First-principles data

amorphous SiO2 surface with an OH density of 4.1 nm⁻², H2 adsorbed on a full inhibitor layer of ethanol (bound by EtOH + OH* → C2H5O* + H2O; 3.4 per nm²), cell footprint 1.45 nm²
functional: transition-state theory on rev-vdW-DF2//r2SCAN+rVV10
remark: r2SCAN+rVV10 missed its lab check on layers' densities and losses; one patch of a glass that a learned potential made; the slab has a lower form
Arrhenius E_des for intact molecular desorption at 250 °C: 0.03 eV
log10 of the first-order rate constant for molecular desorption in s⁻¹ at 150 °C: 11.9
log10 of the first-order rate constant for molecular desorption in s⁻¹ at 250 °C: 12.0
log10 of the first-order rate constant for molecular desorption in s⁻¹ at 350 °C: 12.0
log10 of the first-order rate constant for molecular desorption in s⁻¹ at 450 °C: 12.0

clean C54-TiSi2(001), tetrakis(dimethylamido)hafnium adsorbed on a full inhibitor layer of trimethoxy(propyl)silane (bound by Si(nPr)(OMe)3 → SiC5H13O2* + CH3O*; 1.3 per nm²), cell footprint 1.57 nm²
functional: r2SCAN+rVV10
remark: not checked against measurements; the slab has a lower form
molecular adsorption energy, E(surface + molecule) − E(surface) − E(molecule): -0.79 eV